Calculated properties

formula  space group  theory  computed VBM–CBM gap [eV]  lab value
RaBrCl  Pnma  HSE06 hybrid DFT  5.7  -
ilmenite-type CuVO3  R-3  HSE06 hybrid DFT  1.4  -
AlSe  R3m  HSE06 hybrid DFT  1.9  -
Li6O(AsO4)Br  F-43m  HSE06 hybrid DFT  5.6  -
BaW2O6  C2/m  HSE06 hybrid DFT  2.5  -
Ag2ZrTeO6  R-3  r2SCAN+rVV10  2.3  -
LiMnH3  Pmmn  HSE06 hybrid DFT  0.0  -
CdAsP  I212121  HSE06 hybrid DFT  1.2  -
mullite-type BiMn2O5  -  HSE06 hybrid DFT  2.9  band gap 1.2 eV (approximate value)
CaIn2P2  P63/mmc  GW (G0W0 from HSE06)  1.4  -
ordered CdSe0.75S0.25  P-43m  HSE06 hybrid DFT  1.6  -
Si2N3H  Cmc21  r2SCAN+rVV10  5.6  -
CuScSe2  C2/m  HSE06 hybrid DFT  1.5  -
LiLa2SbO6  P21/c  HSE06 hybrid DFT  6.0  -
chalcopyrite AgGaS2  I-42d  HSE06+D3  2.4  band gap 2.76 eV (chalcopyrite)
Zn3In2Te6  R3  HSE06 hybrid DFT  1.6  -